Simulation summary

At the PBE0 level, SnSi2Ge3 (I-4m2) (-1.5% biaxial strain in the (001) plane) (remark: doubtful: the step to a band edge, which was taken from another method's bands, may not hold here) shows a calculated Eg of 1.4 eV.

At the DFT (PBEsol) level, WHfEuNaO₆ (F4̄3m) shows a calculated Eg of 0.0 eV.

According to DFT (PBEsol), a sheet of MgGaAlS₄ has a calculated Eg of 0.0 eV.

According to hybrid DFT (HSE06), Mo₄SSe₅Te₂ (Pm) has a calculated Eg of 0.9 eV.

At the r²SCAN+D3(BJ)-ATM level, In2GeSiO7 (Cm) shows a calculated Eg of 3.2 eV.

At the r²SCAN+D3(BJ) level, GaIn₃Se₄ (P3m1) shows a calculated Eg of 0.7 eV.

At the DFT-LDA level, PbCrSr₂O₆ (Fm3̄m) shows a calculated Eg of 0.0 eV.

At the GW (G₀W₀@PBE) level, cubic BaTiO3 (Pm-3m) shows a calculated Eg of 3.1 eV. As measured, BaTiO3 (Pm-3m) has a band gap of 3.41 eV (thermal gap from high-temperature equilibrium conductivity (above 600 C), conductivity minimum vs PO2).

According to PBE+rVV10L, Si3C2Ge (Cmc21) (at 16 GPa) has a calculated Eg of 0.0 eV.

At the GW (G₀W₀@PBE) level, InAl2GaPAs3 (Pm) (+1.5% biaxial strain in the (001) plane) shows a calculated Eg of 1.7 eV.

At the HSEsol level, a sheet of Ga₄Se₃S shows a calculated Eg of 3.1 eV.

According to HSE06@PBE, h-BN (P6₃/mmc) has a calculated Eg of 4.8 eV. When BN (P63/mmc) is measured, the band gap is 6.4 eV (hexagonal, approximate).

According to LAK, Zr₅Te₄ (I4/m) has a calculated Eg of 0.0 eV.

At the PBE0+D3(BJ)-ATM level, Mg3HgSTe3 (Pmm2) shows a calculated Eg of 2.6 eV.

According to rev-vdW-DF2, low quartz (SiO₂) (-1% biaxial strain in the (0001) plane) has a calculated Eg of 6.3 eV. Measurements on unstrained SiO2 (quartz, P3121) find a band gap of 9.0 eV (approximate).

According to GW (G₀W₀@PBE), 3C-SiC (F4̄3m) has a calculated Eg of 2.2 eV. As measured, SiC (F-43m) has a band gap of 2.3 eV (β (cubic, 3C)).